When tetragonal NaCuHfN2 (No. 115) is calculated with PET-MAD-S 1.6 (machine-learned potential) (remark: without LO-TO splitting), the maximum zone-center phonon frequency (no LO-TO splitting) is 530 cm⁻¹.

We ran GGA-PBEsol on hexagonal BaLu2Hf (No. 187) and found that its density of states within about 0.2 eV of the Fermi energy is 1.040 states/eV per atom and its mean Fermi speed is 2.951 10⁵ m/s.

We ran GGA-PBE on a sheet of Pb3Ge5S3Se5 (on the lattice of Sn3Ge5S3Se5) and found that its mean nearest-neighbour distance is 2.579 angstrom, its thickness d from the bottommost to the topmost atom is 8.807 angstrom and its mean Pb-site bond distance (CN = 3) is 2.834 angstrom.

We ran GGA-PBEsol on tetragonal Ta3W2Pt5 (No. 123) (biaxially strained by -1.5% in the (001) plane) and found that its out-of-plane strain ε⊥ for the (001) orientation is 1.365 %.

We ran GGA-PBEsol on MnFeCoNi (Pmm2) (remark: not the ground state) and found that its cell parameter a is 2.438 angstrom, its b lattice parameter is 3.474 angstrom, its unit-cell parameter c is 4.887 angstrom, its ρ is 9.165 g/cc and its mean nearest-neighbour distance is 2.396 angstrom.

We ran GGA-PBEsol on rhombohedral Li4Au2AlPb (No. 160) and found that its E_form is -0.46 eV atom⁻¹.

We ran GGA-PBEsol on tetragonal Fe2NiZn (No. 123) and found that its magnetization M is 1.35 μ_B/atom.

We ran r2SCAN+D3(BJ) on monoclinic WHf2ZrS5Se3 (No. 6) and found that its mean Zr-site bond distance (CN = 6) is 2.594 angstrom.

We ran GGA-PBE on trigonal HgZnBiBr (No. 156) and found that its ρ is 6.497 g/cc, its mean nearest-neighbour distance is 2.740 angstrom, its cell parameter a is 4.692 angstrom, its unit-cell parameter c is 7.439 angstrom and its mean Br-site bond distance (CN = 4) is 3.028 angstrom.

When hexagonal HfSiC2 (No. 186) (+3% strain along [11-20], no Poisson relaxation) is calculated with r²SCAN, the calculated Eg^dir is 1.530 eV.

When tetragonal Hg2GeSe4 (No. 82) (biaxially strained by +1% in the (100) plane) is calculated with LDA, the energy relative to the unstrained structure is 0.701 meV/atom and the average in-plane stress (tensile positive) is 0.438 GPa.

When cubic ordered AlSb0.25As0.75 (No. 215) is calculated with PET-MAD-S 1.6 (machine-learned potential), the mean atomic volume is 24.5 Å3/atom.